Calculated properties

According to ωB97X-D3(BJ), the product complex of the gas-phase protolysis NbCp(CO)4 + N2H4 → Nb(NH2NH)(CO)4 + CpH (singlet) has a distance between the Nb and C atoms whose bond is broken in the reaction of 2.88 Å, a bond order (Mayer) of the Nb–C bond broken on going from reactants to products of 0.39, a distance between the H and N atoms whose bond is broken in the reaction of 2.93 Å, a bond order (Mayer) of the H–N bond broken on going from reactants to products of 0.00, a Nb–N distance (bond formed in the reaction) of 2.15 Å and a Nb–N Mayer BO (bond made in the reaction) of 1.21.

At the r2SCAN+rVV10 level, an Si-site Sb substitution at the coincidence interface joining Pnma NiSi(010) to two-layer graphene (most stable site, one solute atom per 1.13 nm², matched at 4:21 surface cells, rotated by 12.6°, graphene strained by 2.4% and 1%) (remark: an idealized interface, with no sites tried inside the graphene) shows a closest Sb-Ni separation at the solute atom of 2.53 Å, a closest Sb-Si separation at the solute atom of 3.00 Å, a closest Sb-C separation at the solute atom of 3.25 Å, a Bader charge of the Sb solute of 0.22 e and a Voronoi volume of the Sb solute of 21.4 Å3.

According to HSE06 on r2SCAN+rVV10 geometries, single layer PbGeTe2 of SnS type (upper: Ge and Te, lower: Pb and Te) (in a form with no polar shift, on the polar form's lattice) (remark: not checked against measurements) has a total-energy difference E − E(polar) of 150.58 meV per 4-atom cell.

At the rev-vdW-DF2 level, an ordered monolayer of the phosphonic acid C6H6F9O3P (R-PO(OH)2 → RPO3H* + ½ H2, R = 1H,1H,2H,2H-perfluorohexyl) on uncoated RuAl(110) substrate (2.66 molecules per nm², 1 per cell) (remark: this kind of calculation missed its lab check; r2SCAN+rVV10's magnetism here may be an artefact; such tilts were far too large) shows an angle between the chain axis and the surface normal of 57 °.

According to harmonic transition-state theory on RPBE//rev-vdW-DF2, the reaction Co(Me-amd)2* → Co(CH3NC(CH2)NCH3)(Me-amd)* + H* on Si-terminated CoSi2(111) precovered with 8.1 H per nm² (1.49 nm² cell, Me-amd: N,N'-dimethylacetamidinate) (remark: it may split as it lands; the layer has a lower arrangement that the search missed; may be too fast, as any rise to the separated fragments isn't counted) has a log10 of the forward rate constant in s⁻¹ at 200 °C of -4.6, a log10 of the forward rate constant in s⁻¹ at 300 °C of -1.8 and a log10 of the forward rate constant in s⁻¹ at 400 °C of 0.2.

At the DFT-r2SCAN level, Hf0.25Zr0.75O2:Ge (Pca2₁, Ge on 3.12% of cation sites) (stress-free, one quasi-random Zr24Hf7GeO64 cell, uniform polarization reversal with the polar and spacer layers swapping roles) (remark: not checked against measurements; another path to the same state is lower) shows a polarization reversal barrier of 55.0 meV per formula unit.

At the rev-vdW-DF2 level, an ordered monolayer of the phosphonic acid C6H7O3P (R-PO(OH)2 → RPO3H* + ½ H2, R = phenyl) on uncoated TiC(100) substrate (3.06 molecules per nm², 2 per cell) (remark: not checked against measurements) shows an energy of reaction per attached molecule starting from the unfunctionalised substrate and the gas (negative if downhill) of -1.99 eV, an energy change per unit area on reaction of the gas with the uncoated surface (negative if energy is released) of -6.1 eV/nm² and a work function of the surface without the monolayer of 4.69 eV.

At the r2SCAN+rVV10 level, polar orthorhombic (Pca21) HfO2 with Sc on 6.25% of the cation sites and compensating vacancies on 1.56% of the O sites ((001) film at +2% biaxial strain, one quasi-random Hf30Sc2O63 cell, uniform polarization reversal with oxygen crossing the cation planes, through Pbcm) shows a transition-state cell volume normalized per cation site of 33.04 Å3 and a theoretical Eg (at the transition state) of 3.6 eV.